Simulation summary

## La₂ScAlO₆ in C2/m, No. 12, +1.5% equibiaxial strain in (100)
r2SCAN meta-GGA results
directionally averaged hole effective mass (harmonic mean): 1.519 m_0
strain-induced change in total energy: 5.735 meV atom⁻¹
average in-plane stress (tensile positive): 5.234 GPa

## TaSbO₅ in Amm2, No. 38
DFT (PBEsol) results
directionally averaged hole effective mass (harmonic mean): 1.937 m_0

## A-La₂O₃
rSCAN results
remark: doubtful
directionally averaged hole effective mass (harmonic mean): 1.563 m_0

## ordered Sn₁.₅Ge₀.₅SiN₄ in Pm, No. 6, +1.5% equibiaxial strain in (100)
DFT-LDA results
remark: doubtful
directionally averaged hole effective mass (harmonic mean): 1.774 m_0

## HgSO4 in F-43m
DFT (PBE) results
remark: doubtful
directionally averaged hole effective mass (harmonic mean): 7.180 m_0

## Al₂SiO₅ in Pnnm, No. 58, +4.5% [001] uniaxial strain, lateral dimensions fixed
DFT (PBEsol) results
directionally averaged hole effective mass (harmonic mean): 3.073 m_0
strain-induced change in total energy: 20.74 meV atom⁻¹
uniaxial stress σ (positive in tension): 13.69 GPa

## ordered Hf₀.₅Zr₀.₅O₂ in Pc, No. 7, -1.6% equibiaxial strain in (001)
r2SCAN meta-GGA results
directionally averaged hole effective mass (harmonic mean): 2.109 m_0
strain-induced change in total energy: 8.356 meV atom⁻¹
average in-plane stress (tensile positive): -7.073 GPa

## SnPbHf2O6 in Amm2
DFT (PBE) results
directionally averaged hole effective mass (harmonic mean): 0.567 m_0

## ordered Sc₀.₂₅Ga₀.₅Al₀.₂₅N in Pm, No. 6
DFT (PBE) results
remark: doubtful
directionally averaged hole effective mass (harmonic mean): 0.603 m_0

## wurtzite AlN in P63mc, +1% biaxial strain in the (10-10) plane, other dimensions held
revPBE+D3(BJ) results
directionally averaged hole effective mass (harmonic mean): 0.673 m_0
strain-induced change in total energy: 3.042 meV atom⁻¹
average in-plane stress (tensile positive): 4.633 GPa

## ScAl₃O₆ in Cm, No. 8, in the GaAl₃O₆ lattice
DFT (PBE) results
directionally averaged hole effective mass (harmonic mean): 0.806 m_0

## rock-salt KBr in Fm-3m
r2SCAN meta-GGA results
directionally averaged hole effective mass (harmonic mean): 1.397 m_0

## ScYAlN3 in P3m1
AM05 results
remark: doubtful: the gap is so narrow that the bands may be inverted
directionally averaged hole effective mass (harmonic mean): 0.418 m_0

## Cs2LiIrC6N6 in Fm-3m
mBJ results
directionally averaged hole effective mass (harmonic mean): 2.352 m_0

## ordered Mg₀.₅Zn₀.₅SiN₂ in P2₁, No. 4, +1.6% axial strain in the [100] direction
PBE+D3 results
remark: doubtful
directionally averaged hole effective mass (harmonic mean): 1.254 m_0

## ScInAlN3 in P3m1, -2.25% biaxial strain in the (10-10) plane
mBJ results
directionally averaged hole effective mass (harmonic mean): 0.772 m_0